Calculated properties

formula	space group	functional	effective density of valence states at 300 K [per cm³]	distance to the next valence band of its spin [eV]	distance to the valence top of the other spin [eV]
Fr3MoF8	I-42m	r²SCAN+U	1.1e+21	1.50	1.59
GdTl3Br6	C2	r²SCAN+rVV10	3.1e+19	0.17	0.06